ordered PbGeS₀.₅Te₁.₅ (R3m, #160)
functional: MN12-SX
calculated band gap: 1.40 eV

LaAlSe2 (Pmn21)
functional: DFT-r2SCAN
volume: 24.5 Å³/atom

Ti₄ZnInO₂ (titanium zinc indium oxide) (P6̄m2, #187)
functional: DFT-r2SCAN
volume: 13.6 Å³/atom

LaZnSi (P-6m2)
functional: DFT-PBEsol
resistivity from phonons at 300 K (in the basal plane): 61.54 μΩ cm
resistivity from phonons at 300 K (along c): 127.1 μΩ cm
electron-phonon coupling constant λ: 0.885
electrons' mean free path at 300 K: 2.731 nm

YCuOSe (P4/nmm, #129), at 5 GPa
functional: DFT-r2SCAN
remark: without LO-TO splitting
highest zone-center phonon: 551 cm-1

BeZnS₂ (beryllium zinc sulfide) (P4̄m2, #115), at 6 GPa
functional: DFT-PBEsol
volume: 15.6 Å³/atom

Ba-Au-Ga compound BaAu₂Ga₂ (I4/mmm, #139)
functional: r²SCAN+SOC
density of states within about 0.2 eV of the Fermi level: 0.531 states/eV per atom

Lu-Pd-Ag compound LuPd₂Ag (C2/m, #12)
functional: r²SCAN+SOC
calculated band gap: 0.00 eV

Ba₄PtP (barium platinum phosphide) (P2/m, #10), +1% biaxial strain in the (010) plane
functional: MACE-MPA-0 (machine-learned potential)
remark: without LO-TO splitting
highest zone-center phonon: 186 cm-1

Cs₂TlInBr₄ (cesium thallium indium bromide) (P2/m, #10)
functional: DFT-r2SCAN
remark: without LO-TO splitting
highest zone-center phonon: 89 cm-1

ordered In₀.₅Ga₀.₅P (P3m1, #156), -0.75% uniaxial strain along [1-100]
functional: DFT (LDA)
energy relative to the unstrained cell: 0.434 meV/atom
uniaxial stress, positive in tension: -0.833 GPa

Pb₂HfSnO₆ (lead hafnium tin oxide) (Imm2, #44)
functional: DFT-r2SCAN
formation energy: -2.09 eV/atom

Bi₃SbS₄F₄ (Pm, #6)
functional: HSE06+D3(BJ)
electron effective mass: 0.51 m_e

ordered In₀.₂₅Ga₀.₅Al₀.₂₅Sb₀.₂₅P₀.₇₅ (Pm, #6)
functional: PET-OMAD-S (machine-learned potential)
bulk modulus: 67 GPa

Sr₅CaO₆ (strontium calcium oxide) (C2/m, #12)
functional: MACE-MPA-0 (machine-learned potential)
bulk modulus: 88 GPa

ordered In₀.₄Ga₀.₄Al₀.₂As (I4̄m2, #119), +1.6% biaxial strain in the (001) plane, other dimensions held
functional: r²SCANh+SOC
calculated smallest direct gap: 0.949 eV
energy relative to the unstrained cell: 5.930 meV/atom
mean in-plane stress, positive in tension: 2.315 GPa